Simulation summary

Crystal, Case, Method, Remark, "Log10 of the rate of crossing the barrier in s⁻¹ (from the gas at 1 Torr, per free site, 150 °C)", "Log10 of the rate of crossing the barrier in s⁻¹ (from the gas at 1 Torr, per free site, 250 °C)", "Log10 of the rate of crossing the barrier in s⁻¹ (from the gas at 1 Torr, per free site, 350 °C)", "Log10 of the rate constant of crossing the barrier in s⁻¹ (from the adsorbed state, 150 °C)", "Log10 of the rate constant of crossing the barrier in s⁻¹ (from the adsorbed state, 250 °C)", "Log10 of the rate constant of crossing the barrier in s⁻¹ (from the adsorbed state, 350 °C)"
amorphous SiO2 with 1.4 free OH per nm², "ligand transfer O* + COF2 → O-COF* + F*, which hands F to a top Si atom (originally bonded to 4 O), 1.45 nm² cell", transition-state theory on ωB97M-V//r²SCAN+rVV10 with a CCSD(T) cluster correction, "not checked against measurements; one patch of a glass that a learned potential made; the site is in a strained three-membered ring; the surface is metastable, as it has a lower form", -13.2, -10.5, -8.6, -6.2, -2.9, -0.6